We ran r2SCAN on O vacancy with 2 added F atoms near the monoclinic HfO₂(001)/amorphous SiO₂ interface (0.6 Å into the amorphous SiO2 from interface 1) (remark: one site in one model; involves a charge at which the stack's own anions bond to each other; the same calculation in HSE06 missed its lab check) and found that its transition level above valence band of monoclinic HfO2 (+2/0) is 0.22 eV.